DFT results

| formula | case | method | remark | activation energy relative to the separately adsorbed reactants [eV] |
|---|---|---|---|---|
| the reaction CH3CHC(O)CCHC* + O* → CH2CHC(O)CCHC* + OH* on Mo(110) | - | r²SCAN+rVV10//rev-vdW-DF2 | the same calculation in rev-vdW-DF2 missed its lab check | 1.52 |
| reaction Ir(CH2CHCHCH2)(Cp)* + O* → Ir(Cp)* + CH2CHCH(CH2)O* on Ir(111) | - | r²SCAN+rVV10//rev-vdW-DF2 | the same calculation in rev-vdW-DF2 missed its lab check; the path may rise further; only an estimate, as no saddle converged | 0.93 |
| reaction of adsorbed Ru(CH$_{2}$CHCH$_{2}$) with adsorbed O to give adsorbed Ru and adsorbed CH$_{2}$CHCH$_{2}$O on the (0001) surface of ruthenium | - | RPBE//rev-vdW-DF2 | the saddle is only one stage's, and another may be higher; DFT didn't follow the whole path | 2.35 |
| reaction Rh(acac)(CO)2* + O* → Rh(CO)2* + CH3C(O)2CHC(CH3)O* on Rh(111) precovered with 5.1 O per nm² | 1.57 nm² cell, acac: acetylacetonate | r²SCAN+rVV10//rev-vdW-DF2 | the same calculation in rev-vdW-DF2 missed its lab check on clean surfaces' barriers; the barrier may be too low, as DFT didn't follow the whole path; DFT didn't follow the whole path; the slab's lower magnetic state isn't used | 1.71 |